DFT results

compound, symmetry, system, functional, result, measured
WCo₂Ni₂Si₇, R3m, "(0001) biaxial strain, ε = -0.5%", DFT (PBEsol), a-axis length 3.755 Å; cell length c 38.40 Å; D_calc 6.543 g/cm3; nearest-neighbor distance averaged over all atoms 2.308 Å; d_min(W–first shell) 2.327 Å; longest center-to-vertex distance in the W coordination polyhedron 2.739 Å, -
WMoSeSTe₂, P3m1, -, rev-vdW-DF2, a-axis length 3.382 Å; cell length c 26.65 Å; D_calc 8.128 g/cm3; nearest-neighbor distance averaged over all atoms 2.573 Å; d_min(Mo–first shell) 2.442 Å; longest center-to-vertex distance in the Mo coordination polyhedron 2.726 Å, -
27R-SiC, R3m, -, DFT (PBEsol), a-axis length 3.078 Å; cell length c 67.98 Å; D_calc 3.223 g/cm3; nearest-neighbor distance averaged over all atoms 1.884 Å; shortest Si nearest-neighbor distance 1.883 Å, "a = 3.08, c = 68 Å (27R), density = 3.21 g/cm³ (27R)"
GeSi₃C₃Sn, P3m1, under uniaxial strain of -0.5% in the [11̄00] direction, DFT (PBEsol), a-axis length 3.340 Å; D_calc 4.657 g/cm3; nearest-neighbor distance averaged over all atoms 1.962 Å; longest center-to-vertex distance in the Ge coordination polyhedron 2.290 Å, -